DFT results

Calculations on the rhombohedral TlPb2LaSnSe4S (11-20) surface (R3m, rhombohedral) with r2SCAN meta-GGA yield a surface energy per unit area of 0.5 J/m². With r2SCAN meta-GGA, we obtain for the orthorhombic BaPd4Sb4 (021) surface (Cmcm, orthorhombic) a surface energy per unit area of 0.5 J/m². With r2SCAN meta-GGA, we obtain for the cubic Sr6Sn2NF (331) surface (Fm-3m, cubic) (remark: may be polar) a surface energy per unit area of 0.8 J/m². Calculations on the (010) surface of AlGe8Sb (Pmn21) with r²SCAN+rVV10 yield a surface energy per unit area of 0.8 J/m². Calculations on the (10-10) surface of Zr6RuSi2 (P-62m) with r2SCAN meta-GGA yield a surface energy per unit area of 1.9 J/m². Calculations on the trigonal La4OsCI2 (0001) surface (P-3m1, trigonal) with r2SCAN meta-GGA yield a surface energy per unit area of 0.4 J/m². Calculations on the (11-20) surface of Mg6Cd2SeS7 (P3m1) with r2SCAN meta-GGA yield a surface energy per unit area of 0.5 J/m². Calculations on the rhombohedral K6LiCu3Si2As6 (10-10) surface (R32, rhombohedral) with r²SCAN+rVV10 yield a surface energy per unit area of 0.6 J/m². Calculations on the beta-PbO (100) surface (Pbcm, orthorhombic) with r2SCAN meta-GGA yield a surface energy per unit area of 0.1 J/m². With DFT (PBEsol), we obtain for the (201) surface of Nb6AlSb (Pm-3) a surface energy per unit area of 2.2 J/m². Calculations on the monoclinic Cs2Sn2Te5 (130) surface (C2/c, monoclinic) with r²SCAN+rVV10 yield a surface energy per unit area of 0.2 J/m². Calculations on the orthorhombic MgZnTe2 (210) surface (Pna21, orthorhombic) with r2SCAN meta-GGA yield a surface energy per unit area of 0.3 J/m². Calculations on the rhombohedral Fe4CoGa2 (10-17) surface (R-3m, rhombohedral) with r2SCAN meta-GGA yield a surface energy per unit area of 1.9 J/m². With r²SCAN+rVV10, we obtain for the (11-22) surface of TlI3 (P-3c1) a surface energy per unit area of 0.2 J/m². Calculations on the orthorhombic WTcSiP (110) surface (Pmm2, orthorhombic) with r2SCAN meta-GGA yield a surface energy per unit area of 2.3 J/m². Calculations on the (011) surface of CaMg2Rh (Pnma) with r2SCAN meta-GGA yield a surface energy per unit area of 0.8 J/m². With r2SCAN meta-GGA, we obtain for the orthorhombic Mn8InSn3S16 (100) surface (Pmmm, orthorhombic) a surface energy per unit area of 0.6 J/m². With r²SCAN+rVV10, we obtain for the trigonal Ca2LaN2 (10-13) surface (P-3m1, trigonal) a surface energy per unit area of 1.0 J/m². With r2SCAN meta-GGA, we obtain for the tetragonal SrPd2Al2 (104) surface (P4/nmm, tetragonal) a surface energy per unit area of 1.1 J/m². Calculations on the orthorhombic ScAlN2 (010) surface (Pna21, orthorhombic) with r2SCAN meta-GGA yield a surface energy per unit area of 1.9 J/m². With DFT (PBEsol), we obtain for the (10-12) surface of Zr2NbC3 (P63/mmc) a surface energy per unit area of 2.6 J/m². With r2SCAN meta-GGA, we obtain for the cubic Sc3ZrAu4 (321) surface (Im-3m, cubic) a surface energy per unit area of 1.4 J/m². Calculations on the antifluorite Li2Te (110) surface (Fm-3m, cubic) with r²SCAN+rVV10 yield a surface energy per unit area of 0.4 J/m². With r2SCAN meta-GGA, we obtain for the monoclinic BaSeF (11-3) surface (C2/m, monoclinic) (remark: perhaps lowered by a distortion) a surface energy per unit area of 0.2 J/m².